Calculated properties

the Σ37 (610)[001] symmetric tilt grain boundary in fcc Au by RPBE (remark: the same calculation in r2SCAN missed its lab check; a lower structure may exist) => grain boundary energy 0.312 J/m²
the (011) twin boundary in MnP-type NiSi by DFT-PBEsol (remark: not checked against measurements) => grain boundary energy 0.291 J/m²
Σ57 (445)[1-10] symmetric tilt grain boundary in CsCl-type RhAl by DFT-r2SCAN (remark: not checked against measurements; a lower structure may exist) => grain boundary energy 1.703 J/m², excess volume per area 0.39 Å
Σ13 (111) twist grain boundary in diamond-cubic Si by DFT-r2SCAN (remark: not checked against measurements) => grain boundary energy 0.611 J/m², excess volume per area 0.12 Å
(107)[010] symmetric tilt grain boundary in C11b WSi<sub>2</sub> by DFT-r2SCAN (remark: not checked against measurements) => grain boundary energy 2.326 J/m², excess volume per area 0.33 Å
the Σ13 (431)[-111] symmetric tilt grain boundary in CsCl-type IrAl by DFT-PBEsol (remark: not checked against measurements) => grain boundary energy 1.323 J/m²
(42-63) TB in hcp-Ru by DFT-r2SCAN (remark: this method missed its lab check) => grain boundary energy 2.094 J/m², excess volume per area 0.30 Å
m-ZrO<sub>2</sub> (001) twin boundary by DFT-HSE06 (remark: not checked against measurements; may depend on the cell's size) => grain boundary energy 0.443 J/m²
the asymmetric 77° grain boundary (3 -1 0)/(1 1 0) in δ-Ni2Si by DFT-PBEsol (remark: not checked against measurements; may depend on the cell's size) => grain boundary energy 0.98 J/m²
asymmetric 50.1° grain boundary (2 -3 0)/(-2 8 -7) (Σ39) in bcc W by DFT-r2SCAN (remark: not checked against measurements) => grain boundary energy 2.84 J/m²
Σ51 (117)[1-10] symmetric tilt grain boundary in diamond-cubic C by DFT-PBEsol (remark: not checked against measurements; a lower structure may exist) => grain boundary energy 3.454 J/m²
(30-32) twinning boundary in the WC-type phase of MoP by DFT-r2SCAN (remark: not checked against measurements) => grain boundary energy 1.66 J/m², excess volume per area 0.49 Å
Σ5 (430)/(100)[001] asymmetric tilt grain boundary in fluorite NiSi2 by DFT-PBEsol (remark: not checked against measurements) => grain boundary energy 1.018 J/m²
the Σ7 (321)[-111] symmetric tilt grain boundary in fcc Ir by RPBE (remark: the same calculation in r2SCAN missed its lab check) => grain boundary energy 1.406 J/m²
(110) twin boundary in B20 CoSi by DFT-r2SCAN (remark: not checked against measurements; a lower structure may exist) => grain boundary energy 0.925 J/m², excess volume per area 0.42 Å
Σ5 (310)[001] symmetric tilt grain boundary in θ-CuAl2 by RPBE (remark: not checked against measurements) => grain boundary energy 0.250 J/m²
Σ17 STGB with boundary plane (410) and tilt axis [001] in cubic rock-salt ZrN by DFT-PBEsol (remark: not checked against measurements) => grain boundary energy 2.407 J/m²
Σ25 (534)[11-2] symmetric tilt grain boundary in CsCl-type NiAl by DFT-PBEsol (remark: not checked against measurements) => grain boundary energy 1.086 J/m²
Σ99 (7 7 10)[1-10] symmetric tilt grain boundary in bcc Mo by RPBE (remark: the same calculation in r2SCAN missed its lab check) => grain boundary energy 1.736 J/m²
Σ61 (954)[-111] symmetric tilt grain boundary in fcc Al by DFT-r2SCAN (remark: this method missed its lab check) => grain boundary energy 0.625 J/m², excess volume per area 0.41 Å
(21-33) twin boundary of hexagonal close-packed Zr by RPBE (remark: the same calculation in r2SCAN missed its lab check; may depend on the cell's size) => grain boundary energy 0.608 J/m²
(30-34) twin boundary in WC-type WC by DFT-r2SCAN (remark: not checked against measurements; a lower structure may exist) => grain boundary energy 3.455 J/m², excess volume per area 0.28 Å
Σ29 (730)[001] symmetric tilt grain boundary in fcc Rh by DFT-r2SCAN (remark: this method missed its lab check) => grain boundary energy 1.622 J/m², excess volume per area 0.36 Å
the Σ19 (32-50)[0001] symmetric tilt grain boundary in hcp Hf by DFT-PBEsol (remark: the same calculation in r2SCAN missed its lab check; may depend on the cell's size) => grain boundary energy 0.577 J/m²